{"compound": "Mg5HgO6", "space_group": "C2/m", "method": "DFT-r2SCAN", "density [g/cm³]": 5.633, "mean distance to the closest neighbouring atom [Å]": 2.067, "cell length a [Å]": 5.351, "unit cell dimension b [Å]": 9.209, "c [Å]": 5.331, "β (conventional cell) [deg]": 110.2}
{"compound": "Ga4SiO8", "space_group": "C2/m", "system": "+4.5% biaxial strain in the (001) plane", "method": "DFT-PBEsol", "remark": "without LO-TO splitting", "top zone-centre optical mode [1/cm]": 841}
{"compound": "SrPb2O2I2", "space_group": "C2/m", "method": "rVV10", "calculated bandgap energy [eV]": 2.28}
{"compound": "RuAl5", "space_group": "P4/mmm", "method": "MACE-MPA-0 (machine-learned potential)", "remark": "without LO-TO splitting", "top zone-centre optical mode [1/cm]": 316}